Compound; System; Theory; Remark; Result
a-InGaZnO₄ model prepared by cooling at 270 K/ps; "In atom (bonded to 6 O; 3.89 Å from the defect) at an O vacancy (charge 0; the missing O was bonded to 1 In, 1 Ga and 2 Zn; nearest metals Ga at 1.7 Å, In at 1.8 Å, Zn at 2.5 Å, Zn at 2.6 Å and Ga at 3.4 Å)"; r2SCAN meta-GGA; "such values missed their lab check, which had only other elements; a learned potential made the glass; the sign means little, as η is near 1"; "¹¹⁵In nuclear quadrupole coupling constant (C_Q) 180 MHz; EFG asymmetry parameter η 0.99"
amorphous In-Ga-Zn oxide (In:Ga:Zn = 2:2:1); In atom (bonded to 6 O at 2.07 to 2.34 Å), defect-free, quenched sample 1; r2SCAN with semicore states; "such values missed their lab check, which had only other elements; a learned potential made the glass; the sign means little, as η is near 1"; ¹¹⁵In nuclear quadrupole coupling constant (C_Q) -179 MHz
amorphous In-Ga-Zn oxide (In:Ga:Zn = 10:1:1); "In atom (bonded to 6 O; 3.17 Å from the defect) at interstitial H (charge -1; as H on metal; nearest metals In at 1.8 Å, In at 1.8 Å, In at 3.2 Å, In at 3.3 Å and In at 3.5 Å)"; r2SCAN meta-GGA; "such values missed their lab check, which had only other elements; a learned potential made the glass; usually not the lowest form at this charge; includes a lasting rearrangement of the glass; the sign means little, as η is near 1"; "¹¹⁵In nuclear quadrupole coupling constant (C_Q) -113 MHz; EFG asymmetry parameter η 0.98"
a-InGaZnO (In:Ga:Zn = 4:2:3); "In atom (bonded to 5 O; to 6 O without the defect; 2.54 Å from the defect) at an O vacancy (charge 0; the missing O was bonded to 3 In and 1 Zn; nearest metals In at 1.8 Å, Zn at 1.8 Å, In at 2.5 Å, In at 3.1 Å and Zn at 3.6 Å)"; r2SCAN meta-GGA; "such values missed their lab check, which had only other elements; a learned potential made the glass"; "¹¹⁵In nuclear quadrupole coupling constant (C_Q) -159 MHz; EFG asymmetry parameter η 0.64"
a-InGaZnO (In:Ga:Zn = 1:3:2); "In atom (neighbours O at 2.18, 2.24 and 2.29 Å; H at 1.86 Å; nearest metal Zn at 2.68 Å; 1.86 Å from the defect) at an O vacancy holding one H (charge -1; as H on metal; the missing O was bonded to 2 In, 1 Ga and 1 Zn; nearest metals In at 2.0 Å, In at 2.2 Å, Ga at 2.2 Å, Zn at 2.3 Å and Ga at 3.5 Å)"; LAK on r2SCAN geometries; "such values missed their lab check, which had only other elements; a learned potential made the glass; metals trap two of the electrons, and in HSE06 such forms are almost never as stable as charge +1"; "¹¹⁵In nuclear quadrupole coupling constant (C_Q) 197 MHz; EFG asymmetry parameter η 0.77"
amorphous indium zinc oxide with an atomic In:Zn ratio of 1:1; In atom (bonded to 6 O at 2.11 to 2.31 Å), defect-free, quenched sample 3; r2SCAN with semicore states; "such values missed their lab check, which had only other elements; a learned potential made the glass; the sign means little, as η is near 1"; ¹¹⁵In nuclear quadrupole coupling constant (C_Q) 178 MHz
a-InGaZnO (In:Ga:Zn = 4:1:1); "In atom (bonded to 6 O; to 5 O without the defect; 2.60 Å from the defect) at interstitial H (charge -1; as a hydroxyl; nearest metals Zn at 2.3 Å, In at 2.5 Å, In at 2.6 Å, In at 2.6 Å and In at 2.8 Å)"; LAK on r2SCAN geometries; "such values missed their lab check, which had only other elements; a learned potential made the glass; it may ionize in a larger cell; metals trap two of the electrons, and in HSE06 such forms are almost never as stable as charge +1"; ¹¹⁵In nuclear quadrupole coupling constant (C_Q) -268 MHz
In₂O₃ in the amorphous state; In atom (bonded to 6 O at 2.05 to 2.31 Å), defect-free, quenched sample 4; LAK on r2SCAN geometries; "such values missed their lab check, which had only other elements; a learned potential made the glass"; ¹¹⁵In nuclear quadrupole coupling constant (C_Q) -172 MHz